Calculated properties

r2SCAN+U run on FeVMoO₇ (P-1, triclinic), at 300 kelvin finished: frequency below which heat is carried in 100 nm grains (50%) = 95 cm-1
r2SCAN with HSE06 band edges run on Cd3ZnO4 (Pmn21), interstitial Zn, in the growth that favours it most (remark: further charges may be stable) finished: formation energy with Fermi level at valence band top (charge 0) = 0.35 eV
G₀W₀@r2SCAN run on YNiSb (F-43m), on the r2SCAN structure finished: computed band gap = 0.57 eV
DFT (r2SCAN) run on SbTe₃O₈ (Ia-3, cubic) finished: electrons per atom (filled shells, Sb 5s) = 1.2, band centre from the valence band top (filled shells, Sb 5s) = -8.10 eV, electrons per atom (filled shells, Sb 5p) = 1.1, band centre from the valence band top (filled shells, Sb 5p) = -7.07 eV, electrons per atom (filled shells, Te 5s) = 1.4, band centre from the valence band top (filled shells, Te 5s) = -10.58 eV
r2SCAN + spin-orbit coupling run on SrCrRuP₂ (I-4m2, tetragonal) finished: orbital moments (spins along c, Cr) = 0.017 μB, orbital moments (spins along a, Cr) = 0.007 μB
DFT (r2SCAN) run on Sc₅Co₂PtIn₂ (P4/mbm, tetragonal) finished: Curie temperature = 117 K, magnon bandwidth = 334 meV
r2SCAN + spin-orbit coupling run on GeNb2O6 (Cc) finished: undoped conductivity over relaxation time (best conducting, 900 K) = 4.6e-05 ×10¹⁸ per Ω m s, undoped conductivity over relaxation time (second, 900 K) = 2.2e-05 ×10¹⁸ per Ω m s, undoped conductivity over relaxation time (third, 900 K) = 1.8e-05 ×10¹⁸ per Ω m s
r2SCAN+rVV10 with HSE06 band edges run on vertical GaTe/Bi₂Te₃ heterostructure of monolayers (remark: this method failed a lab check: barrier for holes) finished: hole barrier from the lower sheet into the upper = 0.105 eV